DFT results

rev-vdW-DF2 predicts that AlBN$_2$ (Cm) (-0.5% biaxial strain in the (001) plane) has a shear modulus (Hill average) of 94.96 GPa, a Young's modulus (Hill average) of 249.4 GPa, an energy relative to the unstrained cell of 0.777 meV/atom, a mean in-plane stress, positive in tension of -2.616 GPa and a Poisson's ratio (Hill average) of 0.313. PBEsol gives B2 YRh a phonon-limited resistivity at 300 K of 7.3 μΩ cm.